| formula | case | theory | remark | result |
|---|---|---|---|---|
| amorphous oxide with a metal composition of In:Ga:Zn = 1:3:6 | Ga atom (bonded to 4 O; 3.99 Å from the defect) at an O vacancy (charge +2; the missing O was bonded to 1 Ga and 3 Zn; nearest metals Ga at 2.1 Å, Zn at 2.4 Å, Zn at 2.4 Å, Zn at 2.6 Å and Zn at 2.9 Å) | DFT (r2SCAN) | such values missed their lab check; a learned potential made the glass; includes a lasting rearrangement of the glass | ⁷¹Ga quadrupolar coupling constant C_Q 21.9 MHz; asymmetry parameter of the nuclear quadrupole interaction 0.20 |
| underdense amorphous InGaZnO4 of density 5.24 g/cm³ | Ga atom (bonded to 5 O at 1.84 to 2.13 Å), defect-free, melt-quenched sample 5 | DFT (r2SCAN) | such values missed their lab check; a learned potential made the glass | ⁷¹Ga quadrupolar coupling constant C_Q 11.7 MHz; asymmetry parameter of the nuclear quadrupole interaction 0.72 |
| amorphous oxide with a metal composition of In:Ga:Zn = 2:1:1 | Ga atom (bonded to 5 O at 1.89 to 1.96 Å), defect-free, melt-quenched sample 2 | LAK on r2SCAN geometries | such values missed their lab check; a learned potential made the glass | ⁷¹Ga quadrupolar coupling constant C_Q 12.7 MHz |
| amorphous In-Ga-Zn oxide (In:Ga:Zn = 1:3:2) | Ga atom (bonded to 5 O at 1.85 to 2.19 Å), defect-free, quenched sample 1 | LAK on r2SCAN geometries | such values missed their lab check; a learned potential made the glass | ⁷¹Ga quadrupolar coupling constant C_Q -14.7 MHz |
| amorphous oxide with a metal composition of In:Ga:Zn = 1:2:1 | Ga atom (bonded to 4 O and 1 H; to 4 O without the defect; 1.75 Å from the defect) at an O vacancy holding one H (charge -1; as H on metal; the missing O was bonded to 1 In, 2 Ga and 1 Zn; nearest metals Ga at 1.8 Å, In at 2.0 Å, In at 2.2 Å, Zn at 2.5 Å and In at 3.2 Å) | HSE06 on r2SCAN geometries | such values missed their lab check; a learned potential made the glass; the structure isn't a minimum in HSE06; metals trap two of the electrons, and in HSE06 such forms are almost never as stable as charge +1 | ⁷¹Ga quadrupolar coupling constant C_Q 11.7 MHz |
| amorphous Ga-Zn-O with Ga:Zn = 5:1 | Ga atom (bonded to 5 O; to 4 O without the defect; 3.42 Å from the defect) at interstitial H (charge -1; as H on metal; nearest metals Ga at 1.6 Å, Ga at 2.1 Å, Ga at 3.0 Å, Ga at 3.1 Å and Zn at 3.3 Å) | HSE06 on r2SCAN geometries | such values missed their lab check; a learned potential made the glass; usually not the lowest form at this charge; includes a lasting rearrangement of the glass | ⁷¹Ga quadrupolar coupling constant C_Q 12.5 MHz |
| amorphous In-Ga-O with In:Ga = 1:1 | Ga atom (bonded to 5 O at 1.88 to 2.13 Å), defect-free, melt-quenched sample 1 | r2SCAN with semicore states | such values missed their lab check; a learned potential made the glass | ⁷¹Ga quadrupolar coupling constant C_Q 13.9 MHz |
| amorphous Ga2O3 | Ga atom (with a share of the trapped electrons; neighbours O at 1.91, 1.93 and 2.07 Å; nearest metal Ga at 2.58 Å; 1.48 Å from the defect) at an O vacancy (charge 0; the missing O was bonded to 3 Ga; nearest metals Ga at 1.5 Å, Ga at 1.7 Å, Ga at 2.2 Å, Ga at 3.3 Å and Ga at 3.5 Å) | LAK on r2SCAN geometries | such values missed their lab check; a learned potential made the glass | ⁷¹Ga quadrupolar coupling constant C_Q -30.8 MHz; asymmetry parameter of the nuclear quadrupole interaction 0.73 |